Computed values

Compound; Symmetry; Case; Theory; Result
ordered Ga₀.₅Al₀.₅P; Pmn2₁; under biaxial strain of -1.5% in the (001) plane; GFN1-xTB (tight binding); "energy relative to the unstrained cell 3.319 meV/atom; mean in-plane stress, positive in tension -1.653 GPa"
GaAlNAs; Pmm2; +0.75% uniaxial strain along [100]; PBE; "energy relative to the unstrained cell 0.309 meV/atom; uniaxial stress, positive in tension 0.768 GPa"
ordered Sn₀.₂₅Si₀.₂₅Ge₀.₅; P3m1; under biaxial strain of +0.8% in the (0001) plane; LDA; "energy relative to the unstrained cell 1.446 meV/atom; mean in-plane stress, positive in tension 1.179 GPa"
LiAg₂Al intermetallic; P4/mmm; under biaxial strain of +1.5% in the (001) plane; MACE-MPA-0 (machine-learned potential); "energy relative to the unstrained cell 1.452 meV/atom; mean in-plane stress, positive in tension 0.983 GPa"
Cu2O; Pn-3m; +1.5% uniaxial strain along [110]; PBEsol; "energy relative to the unstrained cell 0.063 meV/atom; uniaxial stress, positive in tension 0.132 GPa"
paraelectric lithium niobate; R3̄c; under biaxial strain of +1.5% in the (0001) plane; SevenNet-0 (machine-learned potential); "energy relative to the unstrained cell 3.441 meV/atom; mean in-plane stress, positive in tension 3.220 GPa"
ordered Sn₀.₀₆₂₅Ge₀.₀₆₂₅Si₀.₈₇₅; P4̄2m; uniaxial strain ε = -1.5% along [100]; PET-MAD-S 1.6 (machine-learned potential); "energy relative to the unstrained cell 1.348 meV/atom; uniaxial stress, positive in tension -1.386 GPa"
HgSeSnTe; Pmm2; uniaxial [001] strain of -3%, laterally clamped; MACE-MPA-0 (machine-learned potential); "energy relative to the unstrained cell 1.916 meV/atom; uniaxial stress, positive in tension -0.668 GPa"